First-principles data

crystal  symmetry  case  theory  result
CdHgSnS4 (cadmium mercury tin sulfide)  I-4, #82  neutral antisite cadmium on the mercury sublattice, vs. pure elements, 35 atoms/cell  PET-OMAD-S (machine-learned potential)  E_f -0.85 eV
Zr3Ti2Si3 (zirconium titanium silicide)  P63/mcm, #193  neutral silicon self-interstitial, 32-atom supercell  PBE  maximum host-atom displacement 0.144 angstrom
Nb-W-Mo compound Nb2W3Mo2  Fmm2, #42  -  MACE-MPA-0 (machine-learned potential)  VRH shear modulus G 97.96 GPa; aggregate Young's modulus Y (VRH) 264.0 GPa; νH 0.347
Ge3Si3N8  Pm, #6  neutral germanium vacancy (site 3 of 3), vs. pure elements, 28 atoms/cell  SevenNet-0+D3(BJ) (machine-learned potential)  E_f 9.00 eV